Calculated properties

defect chalcopyrite CdAl2S4 (space group I-4) was studied in GGA-PBEsol, where its elastic constant C44 equals 33.33 GPa, its Poisson's ratio (Hill average) equals 0.270, its longitudinal speed of sound in a polycrystal equals 4.724 km/s, its transverse speed of sound in a polycrystal equals 2.654 km/s and its elastic Debye temperature equals 313.3 K.
AgCaCuSi2 (space group No. 119) was studied in PET-MAD-S 1.6 (machine-learned potential), where its elastic constant C44 equals 54.29 GPa, its Poisson's ratio (Hill average) equals 0.269, its longitudinal speed of sound in a polycrystal equals 5.375 km/s, its transverse speed of sound in a polycrystal equals 3.022 km/s and its elastic Debye temperature equals 384.7 K.
SnTe2Zn (space group No. 156) was studied in rVV10, where its elastic constant C44 equals 6.91 GPa and its Poisson's ratio (Hill average) equals 0.307.
Within PET-OMat-S (machine-learned potential), Br2Cl4Cs2Mo (space group No. 139) is found to have an elastic constant C44 of 4.88 GPa, a Poisson's ratio (Hill average) of 0.284, a longitudinal speed of sound in a polycrystal of 1.988 km/s, a transverse speed of sound in a polycrystal of 1.092 km/s and an elastic Debye temperature of 111.0 K.
Within PET-OMAD-S (machine-learned potential), AlNb2Ta (space group No. 123) is found to have an elastic constant C44 of 64.16 GPa, a Poisson's ratio (Hill average) of 0.344, a longitudinal speed of sound in a polycrystal of 4.780 km/s, a transverse speed of sound in a polycrystal of 2.330 km/s and an elastic Debye temperature of 302.1 K.
AlLaS6Sb2 (space group No. 160) was studied in PET-OMAD-S+D3(BJ) (machine-learned potential), where its elastic constant C44 equals 15.04 GPa and its Poisson's ratio (Hill average) equals 0.424.
Ir2Si (space group No. 225) was studied in r2SCAN meta-GGA, where its elastic constant C44 equals 41.36 GPa, its Poisson's ratio (Hill average) equals 0.379, its longitudinal speed of sound in a polycrystal equals 4.921 km/s, its transverse speed of sound in a polycrystal equals 2.173 km/s and its elastic Debye temperature equals 297.5 K.
Within SevenNet-0 (machine-learned potential), C2Nb4SZn (space group No. 187) is found to have an elastic constant C44 of 50.14 GPa, a Poisson's ratio (Hill average) of 0.345, a longitudinal speed of sound in a polycrystal of 5.459 km/s, a transverse speed of sound in a polycrystal of 2.656 km/s and an elastic Debye temperature of 363.8 K.